| formula | system | method | remark | result |
|---|---|---|---|---|
| amorphous-phase InGaZnO₄ | O atom (neighbours Ga at 1.87 Å (which has 4 O), Zn at 1.90 Å (3 O), Zn at 1.99 Å (4 O), In at 2.36 Å (5 O); 2.94 Å from the defect) at an O vacancy (charge +2; the missing O was bonded to 1 Ga and 2 Zn; nearest metals Zn at 2.6 Å, Zn at 2.8 Å, Zn at 2.9 Å, Ga at 2.9 Å and Ga at 3.5 Å), smeared by 1 eV, energy axis anchored to the peak position measured for ZnO | LAK with a full core hole on r²SCAN geometries | not checked against measurements; a learned potential made the glass | O K-edge absorption cross section at the 1st of 3 peaks 1.05 Mb; O K-edge absorption cross section at the 2nd of 3 peaks 0.72 Mb; O K-edge absorption cross section at the 3rd of 3 peaks 0.65 Mb |
| amorphous mixed oxide of indium, gallium and zinc in the atomic proportions 4:2:3 | O atom (neighbours Ga at 1.83 Å (which has 4 O), In at 2.11 Å (5 O), In at 2.14 Å (5 O)), melt-quench model no. 2, without defects, 1 eV smearing, energy calibration from the experimental ZnO peak position | r²SCAN with half a core hole | not checked against measurements; a learned potential made the glass | O K-edge absorption cross section at the 1st of 3 peaks 0.64 Mb; O K-edge absorption cross section at the 2nd of 3 peaks 1.00 Mb; O K-edge absorption cross section at the 3rd of 3 peaks 1.13 Mb |
| amorphous mixed oxide of indium, gallium and zinc in the atomic proportions 5:1:6 | O atom (neighbours In at 2.10 Å (which has 4 O), Zn at 2.14 Å (5 O), In at 2.16 Å (5 O), Zn at 2.24 Å (5 O)), melt-quench model no. 2, without defects, 1 eV smearing, energy calibration from the experimental ZnO peak position | r²SCAN with a full core hole | not checked against measurements; a learned potential made the glass | O K-edge absorption cross section at the 1st of 2 peaks 1.03 Mb; O K-edge absorption cross section at the 2nd of 2 peaks 0.81 Mb |
| amorphous mixed oxide of indium, gallium and zinc in the atomic proportions 5:1:3 | O atom (neighbours Zn at 1.96 Å (which has 4 O), Zn at 2.02 Å (5 O), In at 2.13 Å (6 O), In at 2.16 Å (6 O)), melt-quench model no. 2, without defects, 1 eV smearing, energy calibration from the experimental ZnO peak position | LAK with a full core hole on r²SCAN geometries | not checked against measurements; a learned potential made the glass | O K-edge absorption cross section at the 1st of 2 peaks 0.86 Mb; O K-edge absorption cross section at the 2nd of 2 peaks 0.96 Mb |
| amorphous-phase Ga₂O₃ | O atom (neighbours Ga at 1.87 Å (which has 3 O), Ga at 1.87 Å (4 O), Ga at 1.94 Å (5 O); 2.42 Å from the defect) at an O vacancy (charge 0; the missing O was bonded to 3 Ga; nearest metals Ga at 1.3 Å, Ga at 1.7 Å, Ga at 3.0 Å, Ga at 3.2 Å and Ga at 3.3 Å), smeared by 1 eV, energy axis anchored to the peak position measured for ZnO | LAK with a full core hole on r²SCAN geometries | not checked against measurements; a learned potential made the glass; includes a lasting rearrangement of the glass | O K-edge absorption cross section at the 1st of 4 peaks 1.04 Mb; O K-edge absorption cross section at the 2nd of 4 peaks 0.80 Mb; O K-edge absorption cross section at the 3rd of 4 peaks 0.76 Mb; absolute height of the 4th of 4 oxygen K-edge XAS peaks 0.48 Mb |
| amorphous mixed oxide of indium, gallium and zinc in the atomic proportions 3:1:2 | O atom (neighbours In at 2.04 Å (which has 5 O), In at 2.07 Å (5 O), In at 2.08 Å (5 O)), melt-quench model no. 3, without defects, 1 eV smearing, energy calibration from the experimental ZnO peak position | r²SCAN with half a core hole | not checked against measurements; a learned potential made the glass | O K-edge absorption cross section at the 1st of 3 peaks 1.02 Mb; O K-edge absorption cross section at the 2nd of 3 peaks 0.84 Mb; O K-edge absorption cross section at the 3rd of 3 peaks 0.48 Mb |